| Compound | Space group | Case | Theory | Remark | Result |
|---|---|---|---|---|---|
| SrLi2GeS4 | I-42m | Eu-on-Sr substitution (Eu_{Sr}) | HSE | - | (+/0) defect level above the top of the valence band 0.40 eV; (+/0) defect level below the bottom of the conduction band 2.84 eV |
| ordered In0.5Al0.5P | I-42d | P-on-In antisite defect (P_{In}) | DD-RSH-CAM | - | (2+/+) defect level above the top of the valence band 1.08 eV; (2+/+) defect level below the bottom of the conduction band 1.40 eV; (+/0) defect level above the top of the valence band 1.40 eV; (+/0) defect level below the bottom of the conduction band 1.07 eV; (0/−) defect level above the top of the valence band 2.10 eV; (0/−) defect level below the bottom of the conduction band 0.37 eV |
| 4H-SiC | P63mc | N on C's site next to P on Si's site | r²SCAN | - | (2+/0) defect level above the top of the valence band 1.60 eV |
| ZnZrNb2O8 | P2 | Zr vacancy | HSE | further charges may be stable | (2+/+) defect level above the top of the valence band 0.69 eV; (2+/+) defect level below the bottom of the conduction band 4.17 eV; (+/0) defect level above the top of the valence band 0.77 eV; (+/0) defect level below the bottom of the conduction band 4.08 eV; (0/4−) defect level above the top of the valence band 1.79 eV; (0/4−) defect level below the bottom of the conduction band 3.07 eV |
| AlInAg2Se4 | I-4 | Ag-on-In antisite defect (Ag_{In}) | r2SCAN+rVV10 with HSE06 band edges | further charges may be stable | (−/2−) defect level above the top of the valence band 1.19 eV; (−/2−) defect level below the bottom of the conduction band 0.42 eV |
| InAgTeSe | Cc | Mg-on-In substitution (Mg_{In}) | HSE | - | (0/−) defect level above the top of the valence band 0.04 eV; (0/−) defect level below the bottom of the conduction band 0.88 eV |
| Al2K3As3 | P21/m | Ge-on-As substitution (Ge_{As}), site 2e at 0.31 0.25 0.47 | HSE | - | (+/0) defect level above the top of the valence band 0.40 eV; (+/0) defect level below the bottom of the conduction band 1.69 eV; (0/−) defect level above the top of the valence band 0.46 eV; (0/−) defect level below the bottom of the conduction band 1.63 eV |
| Sb2SeS2 | R-3m | vacant Se site (Va_{Se}) | r2SCAN+rVV10 with HSE06 band edges | further charges may be stable | (2+/0) defect level above the top of the valence band 0.74 eV; (2+/0) defect level below the bottom of the conduction band 0.14 eV |
| TlNdS2 | R-3m | neodymium-site cobalt | HSE | further charges may be stable; 4f levels left out | (−/2−) defect level above the top of the valence band 1.26 eV; (−/2−) defect level below the bottom of the conduction band 0.89 eV |
| cubic AlN | F-43m | vanadium-on-Al substitution | r2SCAN with HSE06 band edges | - | (2+/+) defect level above the top of the valence band 1.95 eV; (2+/+) defect level below the bottom of the conduction band 2.60 eV; (+/0) defect level above the top of the valence band 2.85 eV; (+/0) defect level below the bottom of the conduction band 1.71 eV |
| Ca2ThSi8O20 | I422 | Li on Ca's site | r2SCAN with HSE06 band edges | further charges may be stable | (0/−) defect level above the top of the valence band 2.08 eV; (0/−) defect level below the bottom of the conduction band 4.71 eV |
| Mo3Bi10O24 | C2 | Mo-on-Bi antisite defect (Mo_{Bi}), site 4c at 0.24 0.48 0.81 | r2SCAN with HSE06 band edges | From another starting structure this defect rearranged the whole cell, so a lower form exists, its energies are upper limits, and its levels may be wrong | (−/2−) defect level above the top of the valence band 3.43 eV; (−/2−) defect level below the bottom of the conduction band 0.39 eV |